Simulation summary

formula, symmetry, functional, remark, result
AgCu3V4O12, "Im-3, cubic", r2SCAN, has imaginary modes, wavenumber of the most imaginary phonon mode -132 cm^-1
Lu2Ta2O7, "Fd-3m, cubic", r2SCAN, has imaginary modes, wavenumber of the most imaginary phonon mode -227 cm^-1
BaLa2Ti3O10, "Cmcm, orthorhombic", r2SCAN, has imaginary modes, wavenumber of the most imaginary phonon mode -95 cm^-1; ω_max 880 cm^-1; maximum ωLO(Γ) 880 cm^-1
clinopyroxene CaFeGe2O6, -, r2SCAN+U, has imaginary modes, wavenumber of the most imaginary phonon mode -190 cm^-1; ω_max 886 cm^-1; maximum ωLO(Γ) 864 cm^-1
Ba8HfTi7O24, "I4mm, tetragonal", r2SCAN, has imaginary modes, wavenumber of the most imaginary phonon mode -179 cm^-1; ω_max 802 cm^-1
La2MgRhO6, "P-1, triclinic", r2SCAN, has imaginary modes, wavenumber of the most imaginary phonon mode -58 cm^-1
BaRu2O6, "Pbam, orthorhombic", r2SCAN, has imaginary modes, wavenumber of the most imaginary phonon mode -42 cm^-1; ω_max 780 cm^-1; maximum ωLO(Γ) 718 cm^-1
AlSnBrCl4, "C2/m, monoclinic", r2SCAN+rVV10, has imaginary modes, wavenumber of the most imaginary phonon mode -37 cm^-1; ω_max 536 cm^-1; maximum ωLO(Γ) 536 cm^-1
GeAs2Te4, R-3m, r2SCAN+rVV10, has imaginary modes, wavenumber of the most imaginary phonon mode -72 cm^-1; ω_max 196 cm^-1
BaInNbO5, "C2/c, monoclinic", r2SCAN, has imaginary modes, wavenumber of the most imaginary phonon mode -131 cm^-1; ω_max 838 cm^-1
Ca2MgSi2O7, "P-421m, tetragonal", r2SCAN, has imaginary modes, wavenumber of the most imaginary phonon mode -26 cm^-1; ω_max 1095 cm^-1; maximum ωLO(Γ) 1095 cm^-1
BaCu2CrS4, I222, r2SCAN, has imaginary modes, wavenumber of the most imaginary phonon mode -40 cm^-1
SrTe2F11, "Ibam, orthorhombic", r2SCAN, has imaginary modes, wavenumber of the most imaginary phonon mode -289 cm^-1; ω_max 659 cm^-1
TiVO4, "I41md, tetragonal", r2SCAN+U, has imaginary modes, wavenumber of the most imaginary phonon mode -80 cm^-1; ω_max 827 cm^-1
Ag2Zn2F7, "Fd-3m, cubic", r2SCAN, has imaginary modes, wavenumber of the most imaginary phonon mode -53 cm^-1
InVO2(SeO3)2, Pm, r2SCAN, has imaginary modes, wavenumber of the most imaginary phonon mode -71 cm^-1; ω_max 1070 cm^-1; maximum ωLO(Γ) 1053 cm^-1
Sr2TiSnO6, "C2/m, monoclinic", r2SCAN, has imaginary modes, wavenumber of the most imaginary phonon mode -35 cm^-1; ω_max 804 cm^-1
Nd4Ni3O8, "I4/mmm, tetragonal", r2SCAN+U, has imaginary modes, wavenumber of the most imaginary phonon mode -81 cm^-1; ω_max 633 cm^-1; maximum ωLO(Γ) 608 cm^-1
KPdF3, "Pm-3m, cubic", r2SCAN, has imaginary modes, wavenumber of the most imaginary phonon mode -73 cm^-1; ω_max 518 cm^-1; maximum ωLO(Γ) 518 cm^-1
KTaB2O6, "Pmn21, orthorhombic", r2SCAN, has imaginary modes, wavenumber of the most imaginary phonon mode -48 cm^-1; ω_max 1537 cm^-1; maximum ωLO(Γ) 1537 cm^-1
In2HfF11, "Ibam, orthorhombic", r2SCAN, has imaginary modes, wavenumber of the most imaginary phonon mode -50 cm^-1; ω_max 638 cm^-1
LaYMo2O8, I-4, r2SCAN+U, has imaginary modes, wavenumber of the most imaginary phonon mode -50 cm^-1; ω_max 838 cm^-1; maximum ωLO(Γ) 838 cm^-1
BiV3O9, C2221, r2SCAN, has imaginary modes, wavenumber of the most imaginary phonon mode -55 cm^-1; ω_max 1044 cm^-1; maximum ωLO(Γ) 1040 cm^-1
Zn2Ti3O8, C2/m, r2SCAN, has imaginary modes, wavenumber of the most imaginary phonon mode -34 cm^-1; ω_max 751 cm^-1; maximum ωLO(Γ) 751 cm^-1
ZrSe3, "Cmcm, orthorhombic", r2SCAN+rVV10, has imaginary modes, wavenumber of the most imaginary phonon mode -14 cm^-1; ω_max 315 cm^-1; maximum ωLO(Γ) 303 cm^-1
RbLi2(NH2)3, Cmcm, r2SCAN+rVV10, has imaginary modes, wavenumber of the most imaginary phonon mode -245 cm^-1; ω_max 3508 cm^-1
SrV3O8, "C2/m, monoclinic", r2SCAN+U, has imaginary modes, wavenumber of the most imaginary phonon mode -58 cm^-1; ω_max 994 cm^-1; maximum ωLO(Γ) 985 cm^-1
CrMoO4, Cmmm, r2SCAN+U, has imaginary modes, wavenumber of the most imaginary phonon mode -44 cm^-1
NaPb2IO6, "Fm-3m, cubic", r2SCAN, has imaginary modes, wavenumber of the most imaginary phonon mode -148 cm^-1; ω_max 760 cm^-1
Y2MgCrO6, P-1, r2SCAN+U, has imaginary modes, wavenumber of the most imaginary phonon mode -137 cm^-1; ω_max 746 cm^-1; maximum ωLO(Γ) 736 cm^-1
Au2RuF8, "P-1, triclinic", r2SCAN+rVV10, has imaginary modes, wavenumber of the most imaginary phonon mode -40 cm^-1
SrLaVO4, "I4mm, tetragonal", r2SCAN+U, has imaginary modes, wavenumber of the most imaginary phonon mode -67 cm^-1; ω_max 817 cm^-1; maximum ωLO(Γ) 723 cm^-1